## CaSc₄Se₅ (C2/m, no. 12), point defect V_Se× (next to 6 Sc), periodic cell with 30 atoms
OFR2 results
electronic density of states near the Fermi level (within about 0.4 eV): 0.555 states/eV per atom

## Ca₄Cu (P1̄, no. 2), point defect Bᵢ×, periodic cell with 30 atoms
LDA results
electronic density of states near the Fermi level (within about 0.4 eV): 1.028 states/eV per atom

## GeSiTi (Pm, no. 6)
HSE06 results
remark: doubtful: the average over energy may be far from the value at the Fermi level itself, and can even change the other way
electronic density of states near the Fermi level (within about 0.4 eV): 0.222 states/eV per atom

## MnNi₃Rh₃Ta (Amm2, no. 38)
LDA results
electronic density of states near the Fermi level (within about 0.4 eV): 1.063 states/eV per atom
spin polarisation near the Fermi level: 19.48 %
highest spin magnetic moment among all atomic sites: 3.150 Bohr magnetons

## MgYAu4Zn2 (R-3m)
r2SCAN results
electronic density of states near the Fermi level (within about 0.4 eV): 0.352 states/eV per atom

## Sc₅Se₄Si (I4/m, no. 87)
MS1 results
electronic density of states near the Fermi level (within about 0.4 eV): 0.447 states/eV per atom

## Ge₅Si₈Sn₃ (P1, no. 1)
BEEF-vdW results
electronic density of states near the Fermi level (within about 0.4 eV): 0.101 states/eV per atom

## C₂NTi₈ (C2/m, no. 12)
AM05 results
electronic density of states near the Fermi level (within about 0.4 eV): 0.903 states/eV per atom

## As₃Ba₂La₄N₂ (I4/mmm, no. 139)
PBEsol results
electronic density of states near the Fermi level (within about 0.4 eV): 0.265 states/eV per atom
shear modulus (VRH average): 28.12 GPa
polycrystalline Young's modulus (Hill): 72.66 GPa
second-order elastic constant C11: 111.1 GPa
second-order elastic constant C12: 54.54 GPa
second-order elastic constant C13: 27.44 GPa

## Ag₂HgLa₄Sn (Pmmm, no. 47)
HISS results
electronic density of states near the Fermi level (within about 0.4 eV): 0.708 states/eV per atom
highest phonon frequency at q = 0 for the cell used in the calculation: 140.1 cm^-1

## Co₄Cu (I4/mmm, no. 139), point defect V_Cu×, periodic cell with 25 atoms
HSE06 results
remark: doubtful: the cells may be in different spin or electronic states, so their differences needn't come from the stated change
electronic density of states near the Fermi level (within about 0.4 eV): 0.306 states/eV per atom
spin polarisation near the Fermi level: -36.01 %
net μ_spin per cell: 38.15 Bohr magnetons
highest spin magnetic moment among all atomic sites: 2.104 Bohr magnetons

## Se₄SnZr, point defect Ga_Sn in a sheet, Ga doping level: 25%
rSCAN results
electronic density of states near the Fermi level (within about 0.4 eV): 0.369 states/eV per atom